Calculated properties

| Compound | Case | Theory | Remark | Distance from the Ti atom to its nearest neighbour, Se (charge +1) [Å] | Displacement of the Ti atom from the lattice site (charge +1) [Å] | Distance from the Ti atom to its nearest neighbour, Se (charge 0) [Å] | Displacement of the Ti atom from the lattice site (charge 0) [Å] | Distance from the Ti atom to its nearest neighbour, Se (charge -2) [Å] | Displacement of the Ti atom from the lattice site (charge -2) [Å] |
|---|---|---|---|---|---|---|---|---|---|
| antimonselite (Sb₂Se₃) | titanium at the antimony position, on the 4c site with 5 Se neighbours at a mean 2.84 Å | r²SCAN+rVV10 | this charge state isn't settled | 2.34 | 0.59 | 2.40 | 0.55 | 2.55 | 0.26 |